First-principles data

thermal ALD of Ru on Ru(10-15) from Ru(tmm)(CO)3, then O2, then H2, doses: 10 Pa for 2 s then 100 Pa for 10 s then 100 Pa for 10 s, with 5 s purges, tmm: trimethylenemethane by a mean-field microkinetic model on optB88-vdW//rev-vdW-DF2 (worse than guessing on published processes) (remark: this model missed its lab check; every site acts as a step edge in the model; the precursor already loosens a ligand as it lands; the model has no sink for the precursor's carbon, so any that stays limits growth; no sign that the precursor is stable) -> maximum deposition temperature within the ALD window, scanned from 50 to 400 °C 400 °C
thermal ALD of rhodium films on the Rh(111) substrate by sequential exposures to [Rh(acac)3] and O3, doses: 10 Pa for 2 s then 100 Pa for 10 s, with 5 s purges, acac: acetylacetonate by a mean-field microkinetic model on rev-vdW-DF2 (worse than guessing on published processes) (remark: this model missed its lab check; the model has no sink for the precursor's carbon, so any that stays limits growth; no sign that the precursor is stable; rests on which adsorbates are assumed to crowd each other; the precursor may go on decomposing, so the real window may end far lower; the film may be impure) -> maximum deposition temperature within the ALD window, scanned from 50 to 400 °C 400 °C